Task: estimate the HSE06-D3(BJ)//r²SCAN+rVV10 result for tris(methylcyclopentadienyl)yttrium adsorbed on a full inhibitor layer of butanethiol (bound by BuSH + OH* → C4H9S* + H2O; 3.3 per nm²), less one molecule per cell, on a-HfO₂ with an OH site density of 6.7 sites/nm² (surface cell area 1.19 nm²) (remark: not checked against measurements; one patch of a glass that a learned potential made).
Answer: molecular adsorption energy (negative if bound) -1.43 eV